First-principles data

At the GGA-PBEsol level, Au2 Cu1 Hf3 In3 Pd3 [No. 44] shows an E_form of -0.54 eV per atom. At the N12 level, In5N2P2Sb [R3m] shows an E_form of 0.22 eV per atom. At the r²SCAN+D3(BJ) level, Mg1 Se1 Te4 Zn4 [No. 44] shows an E_form of -0.66 eV per atom. At the PET-OMat-S (machine-learned potential) level, Mg1 Pd2 Zn3 [No. 191] shows an E_form of -0.44 eV per atom. According to SCAN+rVV10, As1 Cs1 K2 [No. 225] has an E_form of -0.44 eV per atom. According to PET-OMat-S+D3(BJ) (machine-learned potential), Al5 In1 Sb6 [No. 21] has an E_form of -0.05 eV per atom. According to PET-OMat-S (machine-learned potential), H4 Pt1 Sr2 [No. 139] has an E_form of -0.62 eV per atom. According to r²SCAN, Ge1 P2 Sr1 [No. 122] has an E_form of -0.68 eV per atom. At the HSE level, Au1 Cu3 Zn4 [No. 123] (remark: doubtful: it includes the strain energy of another functional's geometry) shows an E_form of -0.14 eV per atom. At the WC level, Bi2 In4 Sr1 [No. 12] shows an E_form of -0.26 eV per atom. At the HSE level, As1 P1 Se4 Y6 [No. 12] shows an E_form of -1.99 eV per atom. According to GGA-PBEsol, Nb5 Pt1 [No. 65] has an E_form of -0.25 eV per atom. At the r²SCAN level, Cu1 Rh3 [No. 123] shows an E_form of 0.04 eV per atom. According to PET-OMat-S (machine-learned potential), MgGa5 [P-62m] has an E_form of -0.03 eV per atom. At the PET-OMat-S (machine-learned potential) level, PtGeSi [Imm2] shows an E_form of -0.06 eV per atom. According to SCAN+rVV10, Ca1 Ge1 Rh1 Si2 [No. 107] has an E_form of -0.67 eV per atom.